Computed values

crystal  symmetry  functional  calculated band gap Eg [eV]  lab value
PtSe2  Pbca  HSE06  1.55  PtSe2 (1T, P-3m1): band gap = 0.62 eV (film, bilayer, scanning tunneling spectroscopy)
C10H22O2  P21/c  HSE06  7.51  -
C13H16N4O3  P-1  HSE06  4.77  -
Ba2RuZnN (barium ruthenium zinc nitride)  P4/mmm  r²SCAN+rVV10  0.00  -
C8H12N2O2  P21/c  HSE06  3.40  -
Ag3F4  I-42d  HSE06  1.49  -
stannite Cu2BeSnS4  -  HSE06  1.16  -
Rb3BiCl6  P21/c  HSE06  5.11  -
In2Pa2S5 (indium protactinium sulfide)  Cmce  HSE06  0.85  -
TlICl  I4/mmm  HSE06  2.45  -
Sc2Zn3Ge3 (scandium zinc germanide)  Pmmm  HSE06  0.00  -
Rh3ZnGa2  P4/mmm  r2SCAN  0.00  -
Rb3CrV2O8 (rubidium chromium vanadium oxide)  P-3m1  r²SCAN+U  2.75  -
Na3TlAt4  Cmmm  HSE06  3.15  -
Ac2CuO4  I4/mmm  HSE06  1.75  -
C14H4N2O8Pb2  C2/c  HSE06  3.22  -